Q: What does r²SCAN give for the As(Ni) defect in CuAu-type NiPt (6.25% As)?
A: The density of states within about 0.4 eV of the Fermi level is 0.999 states/eV per atom, the spin polarisation near the Fermi level is -61.10 %, the net spin moment of the cell is 18.59 μB and the largest spin moment on one atom is 0.968 μB.